LDA run on rock-salt germanium carbide(001) slab, 10.9-Å-thick slab finished: work function φ = 4.8 eV
WC run on HfN (hafnium mononitride) (space group P63/mmc, hexagonal), (10-10)-oriented surface, 10.9-Å-thick slab finished: work function φ = 3.8 eV [lab value: HfN (Fm-3m): work function 3.7 eV]
GGA-PBEsol run on RuCoSi2 (space group P21), (100) surface, 4.6 Å film (remark: doubtful: the cells may be in different spin or electronic states, so their differences needn't come from the stated change) finished: work function φ = 4.7 eV
LDA run on FeSb2 (iron diantimonide) (space group Pnnm, orthorhombic), (001)-oriented surface, 6.2-Å-thick slab (remark: doubtful) finished: work function φ = 4.4 eV
LDA run on ordered Zr0.5Ti0.5Si2(110) slab (space group F222, orthorhombic), 4.3-Å-thick slab finished: work function φ = 3.9 eV
LDA run on Si2C3 (space group C2/m), (001) surface, 8.4 Å film finished: work function φ = 5.4 eV
r²SCAN+rVV10 run on TiTaSi4 (space group F222), (110) surface, 8.3 Å film finished: work function φ = 4.3 eV
GGA-PBE run on palladium nickel silicide (PdNiSi2) (space group P21/m, monoclinic), (010)-oriented surface, 6.8-Å-thick slab finished: work function φ = 4.6 eV
revPBE run on Rh (metallic rhodium), thin (111)-oriented layer, thickness ≈ 9 Å, Co substituted for the outermost Rh finished: work function φ = 4.5 eV
r²SCAN run on scandium manganese nickel phosphide (ScMnNi2P2) (space group Pmc21, orthorhombic), (010)-oriented surface, 20.6-Å-thick slab (remark: doubtful) finished: work function φ = 3.1 eV
GGA-PBEsol run on Al (space group Fm-3m), (111) surface, 11.7 Å film finished: work function φ = 4.2 eV [lab value: work function 4.25 eV (single crystal, (111) face, clean surface)]
GGA-PBEsol run on WMo3N4 (space group P-6m2), (11-20) surface, 4.3 Å film finished: work function φ = 4.2 eV